Calculated properties

According to PET-OMat-S (machine-learned potential), VWSe₅ (Pmn2₁) (at 2.5 GPa) has an average volume per atom of 28.3 Å³/atom.
At the LDA+U level, a 2D slab of Cd₂SnBr₆ shows an ionization potential of 6.70 eV.